ZrCp(NMe2)3 adsorbed on bare amorphous InGaZnO4, coverage 0.86 per nm², intact by RPBE-D3//r²SCAN+rVV10 (remark: not checked against measurements; one small patch, and a learned potential made the glass; at best metastable, as a reacted form is lower in r2SCAN+rVV10) → binding energy to the surface (negative if bound) -3.17 eV
amorphous HfO2 with 6.7 OH per nm², reaction [C6H6N]* + Ru(EtCp)2 → EtCp* + [C6H6N]Ru(EtCp) (Ru(EtCp)2 = bis(ethylcyclopentadienyl)ruthenium) at a full inhibitor layer of aniline (bound by aniline + OH* → C6H6N* + H2O; 4.2 per nm²), 1.19 nm² cell, gas at 10 Pa by transition-state theory on rev-vdW-DF2//r²SCAN+rVV10 (remark: not checked against measurements; from a constrained structure, not a true saddle; one patch of a glass that a learned potential made; the final products' energy is unknown; with estimated vibrations) → log10 of the site-normalized net reaction rate in s⁻¹ at 150 °C, with competing channels neglected -63.2, log10 of the site-normalized net reaction rate in s⁻¹ at 250 °C, with competing channels neglected -51.5, log10 of the site-normalized net reaction rate in s⁻¹ at 350 °C, with competing channels neglected -43.5
the gas-phase ligand exchange Nb(CH3O)5 + Si2H6 → NbH(CH3O)4 + CH3OSiH2SiH3 by PBE0-D3(BJ)//ωB97X-D3(BJ) (remark: not checked against measurements) → ΔH_rxn at 298 K 39.2 kJ mol⁻¹
fcc Rh, substitutional Cd by DFT-r2SCAN (remark: the same calculation in PBEsol missed its lab check) → triply degenerate eigenvalue of the elastic dipole tensor (> 0 for dilatation of the crystal) 8.4 eV
clean ruthenium (0001) surface, reaction Hf(NMe2)4 → C8H23HfN4* + H* (by C-H scission; Hf(NMe2)4 = tetrakis(dimethylamido)hafnium) at a full inhibitor layer of CF3COOH (bound by CF3COOH → C2O2F3* + ½ H2; 6.3 per nm²), 1.57 nm² cell by optB88-vdW//r²SCAN+rVV10 (remark: not checked against measurements; other bonds change too; the inhibitors move aside, over an unknown barrier) → ΔE_r for forming the adsorbed products from the non-interacting reactants 0.79 eV
one Pt atom on suspended monolayer 1H-MoS2 where the two S atoms of one column are both exchanged for O, where it lands by r²SCAN+rVV10 (remark: this method missed its lab check) → perpendicular distance from the mid-plane of the sheet 2.77 angstrom
cleavage of the Si–O bond by aqueous F⁻ in the Si(OH)3-OSi(OH)3 cluster model of SiO2, 1 further explicit water, etchant at 1 mol/L, associative path by LC-ωPBE-D3(BJ)/SMD//B3LYP-D4 (remark: this method missed its lab check; with so few waters the separated reactants lie too high, so the etchant seems too reactive) → ΔG of the reactant complex vs. separated reactants (25 °C) -31.2 kJ mol⁻¹, Gibbs energy of activation Δ‡G for TS1 measured from the isolated reactants (formation of the Si-F bond, 25 °C) -0.3 kJ mol⁻¹, ΔG(separated reactants → intermediate adduct) at 25 °C -17.4 kJ mol⁻¹, ΔG_TS2 relative to the free reactants (Si-O breaking, T = 25 °C) 20.9 kJ mol⁻¹, ΔG_PC relative to isolated reactants (T = 25 °C) -1.9 kJ mol⁻¹
gaseous WI2 by ωB97M(2)//PBE0-D3(BJ) → energy of the broken-symmetry triplet relative to the quintet 55.9 kJ/mol
gaseous LiF, name: lithium fluoride by binary-encounter-Bethe (BEB) theory on Hartree-Fock orbitals with an ωB97M-V threshold (remark: not checked against measurements) → Maxwellian electron-impact ionization rate coefficient at T_e = 2 eV 5.4e-17 m³/s, Maxwellian electron-impact ionization rate coefficient at T_e = 3 eV 5.2e-16 m³/s, Maxwellian electron-impact ionization rate coefficient at T_e = 5 eV 3.6e-15 m³/s, Maxwellian electron-impact ionization rate coefficient at T_e = 10 eV 1.9e-14 m³/s
anatase (TiO2), Cu-on-Ti substitution, charge +1, spin 2, about Cs symmetry, nucleus: Cu with 6 O at 1.94 to 2.04 Å, part of the defect and with the most spin by r²SCAN on HSE06 geometries (remark: transition-metal guests' couplings missed their lab check; a lower, rearranged state exists; the orbital term is left out, and may be large) → b(⁶³Cu) in A∥ = a + 2b -0.22 MHz
aqueous cleavage of the B-N bond of B(OH)2-NHB(NH2)2 (a cluster model of boron nitride) by HF with H3O⁺, 3 further explicit waters, etchant at 1 mol/L, its parts already together, associative path by ωB97M-V/C-PCM//B3LYP-D4 (remark: this method missed its lab check; the change with temperature is unreliable) → log₁₀(k_TST/s⁻¹) per bond (80 °C, [preassociated etchant] = 1 M) 5.5
Ni2Si (nickel silicide) (Pnma, orthorhombic), neutral Ni vacancy, the lowest of the inequivalent Ni sites, removed Ni referred to the pure element by r²SCAN+rVV10 on rescaled r²SCAN geometries (remark: not checked against measurements) → formation enthalpy 1.2 eV
monoclinic ZrO2, Ge_i diffusion, path: the lowest for long-range travel within one plane, charge +4 by DFT-r2SCAN (remark: not checked against measurements) → migration barrier 2.61 eV
Rh2Si-terminated MnP-type RhSi(101) / 2.6 O atoms per nm² / Rh2Si-terminated MnP-type RhSi(101) junction, listed from the bottom up, close-packed rows parallel, the two leads aligned by DFT-r2SCAN (remark: an idealized interface; a lower structure may exist) → net charge per unit area of the O from Bader analysis -4.1 e/nm²
TaCl5 adsorbed on CH3-terminated Si(111), with one CH3 on each top Si atom, coverage 0.87 per nm², intact by rev-vdW-DF2//r²SCAN+rVV10 (remark: not checked against measurements; the gap nearly closes, so it's sensitive to the cell and method) → binding energy to the surface (negative if bound) -0.35 eV
gaseous GaCl2⁺, singlet, cation of: gallium dichloride by ωB97X-D3(BJ) → r(Ga-Cl) (center to ligand) 2.019 angstrom, angle between two Ga–Cl bonds 180 degrees
fluorine adatom layer on the IrAl(110) surface exposing both aluminum and iridium, 1.02 nm² cell by rev-vdW-DF2 (remark: not checked against measurements; the surface itself rearranges) → mean formation energy per adsorbate at 3.9 per nm², against F2(g) -3.45 eV, mean formation energy per adsorbate at 5.9 per nm², against F2(g) -3.45 eV, mean formation energy per adsorbate at 7.8 per nm², against F2(g) -3.43 eV, mean formation energy per adsorbate at 9.8 per nm², against F2(g) -3.43 eV
gas-phase insertion MoH2Cp2 + SiCl2 → MoH(SiHCl2)Cp2 by transition-state theory with Eckart tunneling on PBE0-D3(BJ)//ωB97X-D3(BJ) (remark: the same calculation in ωB97M-V missed its lab check on rates; part of the path wasn't followed, so the barrier may be higher; may be far slower at low pressure) → decadic logarithm of the reaction rate constant in cm³ per molecule per second at 100 °C in the high-pressure limit -14.7, decadic logarithm of the reaction rate constant in cm³ per molecule per second at 200 °C in the high-pressure limit -14.7, decadic logarithm of the reaction rate constant in cm³ per molecule per second at 300 °C in the high-pressure limit -14.7, decadic logarithm of the reaction rate constant in cm³ per molecule per second at 400 °C in the high-pressure limit -14.7
β-Ga2O3 (C2/m), Si on Ga's site next to interstitial O, charge 0, spin 1/2, on the Ga site with 4 O at a mean 1.84 Å, about C1 symmetry, nucleus: Ga with 6 O at 1.93 to 2.10 Å, 2.49 Å from the atom with the most spin by r²SCAN on HSE06 geometries (remark: this charge is never the stable one) → nuclear quadrupole coupling constant (NQCC) of gallium-69 20.5 MHz, spin-up minus spin-down electron count in the atom's Voronoi cell -0.006 electrons
Y2O3 (amorphous), reaction Y-O + H2O → Y-OH + H-O of one molecule with one Y-O bond, at one 2.27 Å bond picked for a low product and as typical, with the attacked Y bonded to 7 O, and the leaving O to 4 Y at angles of 93°, 123° and 133° to the bond by r²SCAN+rVV10 (remark: barely checked against measurements; a learned potential made the glass; other bonds change too; probably about 0.2 eV too low, to judge by coupled cluster on molecules; the search is unsure in glasses with a metal; the attacked bond doesn't fully break) → energy of the transition state with respect to the separated reactants (free molecule and glass) 0.83 eV, E_act with respect to the molecule's most favorable state next to the bond 0.45 eV
adsorbate-free Mo(110), C atom (bonded to 3 H and N; one of 2 alike) of intact adsorbed SiMe3(NMe2), coverage 0.89 per nm² by PBEsol ΔSCF on r²SCAN+rVV10 geometries (remark: not checked against measurements; at best metastable, as a reacted form is lower) → C 1s core-level shift vs. C bound to 3 H and N in gas-phase DMATMS after adding the work function of the adsorbate-free surface -0.65 eV
ordered Sc0.125Al0.875N (Cm, monoclinic), Ru-on-Sc substitution, an ordered alloy by DD-RSH-CAM → d_min(Ru–N), q = +3 1.84 angstrom, displacement of Ru from the lattice site in charge state +3 0.01 angstrom, d_min(Ru–N), q = +2 1.86 angstrom, displacement of Ru from the lattice site in charge state +2 0.06 angstrom, d_min(Ru–N), q = +1 1.92 angstrom, displacement of Ru from the lattice site in charge state +1 0.06 angstrom
layer of adsorbed OH on silicon-terminated CoSi2 (111), 1.12 nm² cell by rev-vdW-DF2 (remark: the surface itself rearranges; lies above a mixture of thinner and denser layers in rev-vdW-DF2; the thin slab's top layer has slid) → electron work function at a surface coverage of 5.4 nm⁻² 4.79 eV, q_Bader per adsorbate (average, 5.4 nm⁻²) -0.80 e, electron work function at a surface coverage of 8.1 nm⁻² 4.70 eV, q_Bader per adsorbate (average, 8.1 nm⁻²) -0.80 e, electron work function at a surface coverage of 9.9 nm⁻² 4.72 eV, q_Bader per adsorbate (average, 9.9 nm⁻²) -0.79 e
gas-phase dissociative ionization e⁻ + Ru(CO)3(tBu-dad) → Ru(CO)2(tBu-dad) + CO⁺ + 2 e⁻, tBu-dad: 1,4-di-tert-butyl-1,4-diazabutadiene by r²SCAN-D4//ωB97X-D3(BJ) (remark: not checked against measurements; a ground state's spin is unsure) → thermodynamic threshold energy at 0 K 15.66 eV